Computed values

- rearranged a-Si<sub>3</sub>N<sub>4</sub> + F + NH system, one impact of a neutral 50 eV Ar atom, incident at 75° from the normal, on a line that passes 1.95 Å from F 0.4 Å below the top and 1.99 Å from H 0.7 Å above the top, slab at 0 K, depths below the host's highest atom, negative above it: r2SCAN molecular dynamics (remark: one trajectory, not a mean; a learned potential made the glass) slab kinetic energy at 25.9 fs 0.00 eV, slab kinetic energy at 30.1 fs 0.00 eV, slab kinetic energy at 55.5 fs 0.38 eV, slab kinetic energy at 76.8 fs 2.21 eV, slab kinetic energy at 100.2 fs 4.04 eV, slab kinetic energy at 127.9 fs 2.36 eV
- clean Si(100)-p(2×2) with buckled dimers, one impact of a neutral 25 eV Ne atom, perpendicular incidence, nominal impact point 0.1 Å from the topmost Si, incidence axis 0.10 Å from Si in the top layer and 1.82 Å from Si 1.4 Å below that layer, T<sub>s</sub> = 0 K, depth zero at the host's topmost atom and increasing into the bulk: r2SCAN molecular dynamics (remark: one trajectory, not a mean) slab kinetic energy at 0.8 fs 0.00 eV, slab kinetic energy at 5.1 fs 0.00 eV, slab kinetic energy at 9.3 fs 0.02 eV, slab kinetic energy at 13.8 fs 0.53 eV, slab kinetic energy at 17.1 fs 5.65 eV, slab kinetic energy at 29.6 fs 21.73 eV
- amorphous SiO<sub>2</sub> bearing F, in a rearranged configuration, one impact of a neutral 50 eV Ar atom, incident at 30° from the normal, on a line that passes 1.22 Å from F at the top and 0.88 Å from O 3.1 Å below the top, slab at 0 K, depths below the host's highest atom, negative above it: r2SCAN molecular dynamics (remark: one trajectory, not a mean; a learned potential made the glass) slab kinetic energy at 0.8 fs 0.00 eV, slab kinetic energy at 5 fs 0.00 eV, slab kinetic energy at 9.2 fs 0.02 eV, slab kinetic energy at 13.5 fs 0.62 eV, slab kinetic energy at 18.2 fs 3.97 eV, slab kinetic energy at 23 fs 5.79 eV
- freestanding 1L h-BN, one impact of a neutral 25 eV F atom, normal incidence, on a line 0.71 Å from B and 0.73 Å from N, both at the top, slab at 0 K, depth measured down from the highest host atom, negative above it: r2SCAN molecular dynamics (remark: one trajectory, not a mean) slab kinetic energy at 0.6 fs 0.00 eV, slab kinetic energy at 4.5 fs 0.01 eV, slab kinetic energy at 8.4 fs 0.06 eV, slab kinetic energy at 12.4 fs 0.65 eV, slab kinetic energy at 15.1 fs 4.02 eV, slab kinetic energy at 20.8 fs 15.72 eV